AlMn5V4 [P4/mmm, No. 123] was studied in r²SCAN, where its absorption cross section per unit volume of a small sphere in water from 400 to 700 nm equals 11 μm²/μm³ and its absorption cross section per unit volume of a small sphere in water from 700 to 1350 nm equals 5.6 μm²/μm³.
Cu6Au8Ga [R-3] was studied in r²SCAN, where its absorption cross section per unit volume of a small sphere in water from 400 to 700 nm equals 26 μm²/μm³ and its absorption cross section per unit volume of a small sphere in water from 700 to 1350 nm equals 1.6 μm²/μm³.
Ge3Pd2Sc2 [Cmcm, No. 63] was studied in r²SCAN, where its absorption cross section per unit volume of a small sphere in water from 400 to 700 nm equals 13 μm²/μm³ and its absorption cross section per unit volume of a small sphere in water from 700 to 1350 nm equals 5.0 μm²/μm³.
Within r2SCAN+rVV10, AuNb2S4 [P3m1] is found to have an absorption cross section per unit volume of a small sphere in water from 400 to 700 nm of 6.8 μm²/μm³ and an absorption cross section per unit volume of a small sphere in water from 700 to 1350 nm of 2.7 μm²/μm³.
FeGa2Rh4Zn [P4/mmm, No. 123] was studied in r²SCAN, where its absorption cross section per unit volume of a small sphere in water from 400 to 700 nm equals 12 μm²/μm³ and its absorption cross section per unit volume of a small sphere in water from 700 to 1350 nm equals 4.8 μm²/μm³.
Ca2LaSi2Zn2 [R-3m, No. 166] was studied in r2SCAN+rVV10, where its absorption cross section per unit volume of a small sphere in water from 400 to 700 nm equals 20 μm²/μm³ and its absorption cross section per unit volume of a small sphere in water from 700 to 1350 nm equals 7.1 μm²/μm³.
Within r²SCAN, Au2RhIn [I-4m2] is found to have an absorption cross section per unit volume of a small sphere in water from 400 to 700 nm of 16 μm²/μm³ and an absorption cross section per unit volume of a small sphere in water from 700 to 1350 nm of 6.5 μm²/μm³.
Within r²SCAN, CrTiVW [F-43m, No. 216] is found to have an absorption cross section per unit volume of a small sphere in water from 400 to 700 nm of 9.9 μm²/μm³ and an absorption cross section per unit volume of a small sphere in water from 700 to 1350 nm of 5.1 μm²/μm³.
Within r²SCAN, MgPdPtGa [F-43m] is found to have an absorption cross section per unit volume of a small sphere in water from 400 to 700 nm of 34 μm²/μm³ and an absorption cross section per unit volume of a small sphere in water from 700 to 1350 nm of 2.6 μm²/μm³.
Nb5Pt4Cu [P4/mmm] was studied in r²SCAN, where its absorption cross section per unit volume of a small sphere in water from 400 to 700 nm equals 13 μm²/μm³ and its absorption cross section per unit volume of a small sphere in water from 700 to 1350 nm equals 4.1 μm²/μm³.
Ag2InS4Sr [I-42m, No. 121] was studied in r²SCAN, where its absorption cross section per unit volume of a small sphere in water from 400 to 700 nm equals 6.3 μm²/μm³ and its absorption cross section per unit volume of a small sphere in water from 700 to 1350 nm equals 7.3 μm²/μm³.
Within r2SCAN+rVV10, As3SnTe4Y8 [R-3m, No. 166] is found to have an absorption cross section per unit volume of a small sphere in water from 400 to 700 nm of 12 μm²/μm³ and an absorption cross section per unit volume of a small sphere in water from 700 to 1350 nm of 12 μm²/μm³.
Pt4Rh3Ru [C2/m, No. 12] was studied in r²SCAN, where its absorption cross section per unit volume of a small sphere in water from 400 to 700 nm equals 7.2 μm²/μm³ and its absorption cross section per unit volume of a small sphere in water from 700 to 1350 nm equals 1.4 μm²/μm³.
Within r²SCAN, Ba2InMg6Zn [R-3m, No. 166] is found to have an absorption cross section per unit volume of a small sphere in water from 400 to 700 nm of 17 μm²/μm³ and an absorption cross section per unit volume of a small sphere in water from 700 to 1350 nm of 4.2 μm²/μm³.
La2InGa4Al3 [P-4m2] was studied in r²SCAN, where its absorption cross section per unit volume of a small sphere in water from 400 to 700 nm equals 11 μm²/μm³ and its absorption cross section per unit volume of a small sphere in water from 700 to 1350 nm equals 3.7 μm²/μm³.
Within r²SCAN, GaInPd2Sr [P4/nmm, No. 129] is found to have an absorption cross section per unit volume of a small sphere in water from 400 to 700 nm of 35 μm²/μm³ and an absorption cross section per unit volume of a small sphere in water from 700 to 1350 nm of 3.9 μm²/μm³.